Calculated properties

r2SCAN+rVV10 predicts that trirutile Fe₂TeO₆ has a total magnetic moment per atom of 0.00 Bohr magnetons per atom.
r2SCAN+rVV10 gives tetragonal K₂Sr₃Ti₄O₁₁F₂ (I4/mmm, No. 139) a total magnetic moment per atom of 0.00 Bohr magnetons per atom.